Calculated properties

Compound & Space group & Case & Functional & Remark & Result \\
\hline
InP & F$\bar{4}$3m, No. 216 & In-site As in the core of the 90° In-core Shockley partial, Burgers vector 1/6⟨112⟩, line along ⟨110⟩, glide plane (111), core structure: glide set, with the double-period reconstruction, one defect per 16.7 Å of line & HSE06 on r2SCAN geometries & not checked against measurements & most stable charge state (at the core, Fermi level 64% of the way up the gap) 2 e; most stable charge state (in the bulk, Fermi level 64% of the way up the gap) 1 e; transition level above the bulk valence band (+2/+1, in the bulk) 0.63 eV; transition level above the bulk valence band (+1/0, in the bulk) 0.91 eV \\
SiC & F$\bar{4}$3m, No. 216 & lithium interstitial at the Si-core 30-degree Shockley partial, Burgers vector 1/6⟨112⟩, line along ⟨110⟩, glide plane (111), core structure: glide set, with its core atoms paired along the line, one defect per 12.3 Å of line & HSE06 on r2SCAN geometries & not checked against measurements & most stable charge state (at the core, Fermi level at mid-gap) 1 e; most stable charge state (in the bulk, Fermi level at mid-gap) 1 e \\
Mg atom dissolved interstitially in amorphous La$_{2}$O$_{3}$ & - & E$_{F}$ = E$_{g}$/2 above the VBM & HSE06 on r2SCAN geometries & not checked against measurements; a learned potential made the glass; this method may prefer other sites & most stable charge state 2 e \\
additional Ca atom in phosphosilicate glass (PSG) containing one P atom for every eight Si atoms & - & E$_{F}$ = E$_{g}$/2 above the VBM & r2SCAN+rVV10 on r2SCAN geometries & not checked against measurements; the glass is a bond-switching model; no lower charge was tried & most stable charge state 0.00 e \\
Mo atom dissolved interstitially in amorphous Y$_{2}$Si$_{2}$O$_{7}$ & - & E$_{F}$ = E$_{g}$/2 above the VBM & DFT (r2SCAN) & not checked against measurements; a learned potential made the glass & most stable charge state 2 e \\
Mo atom dissolved interstitially in amorphous TiSi$_{2}$O$_{6}$ & - & E$_{F}$ = E$_{g}$/2 above the VBM & r2SCAN+rVV10 on r2SCAN geometries & not checked against measurements; a learned potential made the glass; a higher charge may be more stable & most stable charge state 2 e \\
ZnS & F-43m & O on S's site at the Zn core of the 30° Shockley partial, Burgers vector 1/6⟨112⟩, line along ⟨110⟩, glide plane (111), core structure: glide set, unreconstructed, one defect per 15.2 Å of line & HSE06 on r2SCAN geometries & not checked against measurements & most stable charge state (at the core, Fermi level at mid-gap) 0.00 e; most stable charge state (in the bulk, Fermi level at mid-gap) 0.00 e; transition level above the bulk valence band (0/-2, at the core) 2.34 eV \\
GaP & F$\bar{4}$3m, No. 216 & Si substituting for Ga at the Ga-core 60° perfect dislocation, Burgers vector 1/2⟨110⟩, line along ⟨110⟩, glide plane (111), core structure: glide set, with a 5/7 ring and a single period, one defect per 15.4 Å of line & HSE06 on r2SCAN geometries & not checked against measurements & most stable charge state (at the core, Fermi level at mid-gap) -1 e; most stable charge state (in the bulk, Fermi level at mid-gap) 1 e \\
GaN & P6$_{3}$mc, No. 186 & Na_i at the core of the mixed threading dislocation with b = 1/3⟨11-23⟩, Burgers vector b = 1/3⟨11-23⟩, ξ ∥ [0001], glide plane (1$\bar{1}$00), most stable core structure found, defect spacing of 10.4 Å along the dislocation line & HSE06 on r2SCAN geometries & not checked against measurements & most stable charge state (at the core, Fermi level at mid-gap) 1 e; most stable charge state (in the bulk, Fermi level at mid-gap) 1 e; transition level above the bulk valence band (+1/-1, at the core) 1.92 eV \\
GaSb & F$\bar{4}$3m, No. 216 & copper interstitial at the Sb-core 30-degree Shockley partial, Burgers vector 1/6⟨112⟩, line along ⟨110⟩, glide plane (111), core structure: glide set, with its core atoms paired along the line, one defect per 17.3 Å of line & HSE06 on r2SCAN geometries & not checked against measurements; an electronic state is unsure & most stable charge state (at the core, Fermi level at mid-gap) -1 e; most stable charge state (in the bulk, Fermi level at mid-gap) 1 e; transition level above the bulk valence band (+1/-1, in the bulk) 0.69 eV \\
GaAs & F$\bar{4}$3m, No. 216 & As-site Ga at the As core of the 90° Lomer dislocation, Burgers vector 1/2⟨110⟩, line along ⟨110⟩, glide plane (001), core structure: 5/7 ring, one defect per 16.0 Å of line & HSE06 on r2SCAN geometries & not checked against measurements; the crystal between the cell's cores is strongly sheared & most stable charge state (at the core, Fermi level 47% of the way up the gap) -2 e; most stable charge state (in the bulk, Fermi level 47% of the way up the gap) -1 e; transition level above the bulk valence band (+1/0, in the bulk) 0.13 eV; transition level above the bulk valence band (0/-1, in the bulk) 0.33 eV; transition level above the bulk valence band (-1/-2, in the bulk) 0.73 eV \\
interstitial La impurity in hydrogenated silicon carbonitride dielectric (amorphous SiCN:H, [H] = 21 at.%) & - & E$_{F}$ = E$_{g}$/2 above the VBM & r2SCAN+rVV10 on r2SCAN geometries & not checked against measurements; the glass is a bond-switching model; the guest binds to a flaw of the glass in some cells & most stable charge state 1 e \\
tungsten interstitial in hydrogenated silicon nitride glass (SiN:H), 20 at.% hydrogen & - & E$_{F}$ = E$_{g}$/2 above the VBM & r2SCAN+rVV10 on r2SCAN geometries & not checked against measurements; the glass is a bond-switching model; no lower charge was tried & most stable charge state 0.00 e \\
additional Ir atom in phosphosilicate glass (PSG) containing one P atom for every eight Si atoms & - & E$_{F}$ = E$_{g}$/2 above the VBM & r2SCAN+rVV10 on r2SCAN geometries & not checked against measurements; the glass is a bond-switching model & most stable charge state 0.00 e \\
an extra W atom in organosilicate glass (SiCOH) with CH2 as a quarter of its bridges & - & Fermi level at mid-gap & PBEsol on r2SCAN geometries & not checked against measurements; the glass is a bond-switching model; no lower charge was tried & most stable charge state 0.00 e \\
extra iridium atom in a low-density model of amorphous SiO$_{2}$ & - & E$_{F}$ = E$_{g}$/2 above the VBM & PBEsol on r2SCAN geometries & not checked against measurements; the glass is a bond-switching model & most stable charge state 0.00 e \\
an extra Sn atom in phosphosilicate glass with one P to eight Si & - & Fermi level at mid-gap & DD-PBE0 on r2SCAN geometries & not checked against measurements; the glass is a bond-switching model; no lower charge was tried & most stable charge state 2 e \\
one extra Ag atom in porous carbon-doped silicon oxide (SiCOH) with two methyl groups for each three Si & - & E$_{F}$ = E$_{g}$/2 above the VBM & PBEsol on r2SCAN geometries & not checked against measurements; the glass is a bond-switching model & most stable charge state 1 e \\
Mo atom dissolved interstitially in amorphous Al$_{2}$SiO$_{5}$ & - & E$_{F}$ = E$_{g}$/2 above the VBM & DFT (r2SCAN) & not checked against measurements; a learned potential made the glass; a higher charge may be more stable & most stable charge state 2 e \\
interstitial Sc solute atom in organically modified silicate glass (SiCOH) with two methyl groups to every three Si & - & E$_{F}$ = E$_{g}$/2 above the VBM & HSE06 on r2SCAN geometries & not checked against measurements; the glass is a bond-switching model; a higher charge may be more stable & most stable charge state 1 e \\
AlN & P6$_{3}$mc, No. 186 & cadmium on the aluminum sublattice at a threading edge dislocation with b = 1/3⟨11-20⟩, Burgers vector 1/3⟨11-20⟩, line along [0001], glide plane (1-100), core structure: 4 ring, one defect per 10.0 Å of line & HSE06 on r2SCAN geometries & not checked against measurements & most stable charge state (at the core, Fermi level at mid-gap) -1 e; most stable charge state (in the bulk, Fermi level at mid-gap) -1 e; transition level above the bulk valence band (0/-1, at the core) 1.46 eV; transition level above the bulk valence band (+1/0, in the bulk) 0.31 eV; transition level above the bulk valence band (0/-1, in the bulk) 1.01 eV \\
silver interstitial in hydrogenated silicon nitride glass (SiN:H), 20 at.% hydrogen & - & E$_{F}$ = E$_{g}$/2 above the VBM & DD-PBE0 on r2SCAN geometries & not checked against measurements; the glass is a bond-switching model; the guest binds to a flaw of the glass in some cells & most stable charge state 1 e \\
ZnSe & F$\bar{4}$3m, No. 216 & substitutional Na on the Zn site at a perfect screw dislocation, b = 1/2⟨110⟩, line direction ⟨110⟩, lowest-energy core structure found, one defect per 16.0 Å of line & HSE06 on r2SCAN geometries & not checked against measurements & most stable charge state (at the core, Fermi level at mid-gap) -1 e; most stable charge state (in the bulk, Fermi level at mid-gap) -1 e; transition level above the bulk valence band (+1/-1, at the core) 0.72 eV \\
extra Sc atom in OSG (SiCOH) with a methyl group on every Si & - & E$_{F}$ = E$_{g}$/2 above the VBM & HSE06 on r2SCAN geometries & not checked against measurements; the glass is a bond-switching model; a higher charge may be more stable & most stable charge state 1 e \\